Simulation summary

Task: estimate the r2SCAN result for MgMn2O3 (C2/m).
Answer: magnetic moment 1.7 μB/atom

Q: What does r2SCAN+rVV10 give for Co3PdNi2 (No. 10)?
A: The magnetic moment is 1.3 μB/atom.

Task: estimate the r2SCAN result for K2H4CoS2O10 (No. 2).
Answer: magnetic moment 0.2 μB/atom

Q: What does LDA give for CaTiF5 (No. 15)?
A: The magnetic moment is 0.1 μB/atom.

Task: estimate the TASK result for Mn2GeBr6 (No. 162).
Answer: magnetic moment 1.1 μB/atom

Q: What does PBEsol give for Ni2Co7 (No. 71) (+2% equibiaxial strain in (100), other strain components zero)?
A: The magnetic moment is 1.4 μB/atom.

Q: What does ωB97X give for GdAgS2 (R-3m)?
A: The magnetic moment is 1.8 μB/atom.

Task: estimate the r2SCAN result for BiNi2GaO6 (R3).
Answer: magnetic moment 0.2 μB/atom